formula	space group	functional	modulus of elasticity in shear [GPa]	modulus of elasticity in tension [GPa]	Poisson coefficient	ρ [g/cm³]	bulk modulus (K) [GPa]	universal elastic anisotropy index
Cu₂Ga₂IrPdTi₂	P-4m2	DFT (r2SCAN)	31.7	89.7	0.42	9.76	176	16
BaInP	Pnma	r²SCAN+rVV10	28.3	70.1	0.24	5.24	44.4	0.06
MnPd₉Pt₂	P4/mmm	DFT (r2SCAN)	63.0	170	0.35	13	189	0.90
cesium tetradecahydrononaborate (CsB₉H₁₄)	P-1	DFT (r2SCAN)	3.6	9.4	0.32	1.68	8.0	4.7
KNaNdO₅Ta	P4/nmm	DFT (r2SCAN)	41.0	106	0.29	5.71	81.8	0.70
PdS₄Sb₂	P2₁/c	r²SCAN+rVV10	16.6	42.9	0.29	4.89	28.5	2.9
Sc2Mn3Ir	C2/m	DFT (r2SCAN)	67.4	166	0.23	7.59	100	0.36
MgZn₁₁Zr	C2/m	DFT (r2SCAN)	60.0	149	0.24	7.07	94.3	0.39
Ag₂CuGaSe₄	I-4	DFT (r2SCAN)	8.8	25.1	0.43	5.80	61.2	3.5
C₄Ti₅V	C2/m	DFT (r2SCAN)	88.4	230	0.30	4.80	189	2.0
Hf2Fe9Al8	R-3m	DFT (r2SCAN)	96.0	230	0.19	6.77	125	0.51
AlAu₄Ca₂Si₃	P-4m2	DFT (r2SCAN)	38.6	103	0.33	8.54	102	0.22